According to PBEsol, FeCo2Ni3Pd2 (Pm) has a net moment of 1.1 μB/atom.